rSCAN run on BiK2Mg2Sb (I-4m2) (remark: doubtful: it includes the strain energy of another functional's geometry) finished: energy per atom referenced to the P4mm atomic arrangement = -0.450 meV atom⁻¹
r2SCAN meta-GGA run on AlCa2GaN2 (I-4m2) finished: energy per atom referenced to the P4mm atomic arrangement = 4.999 meV atom⁻¹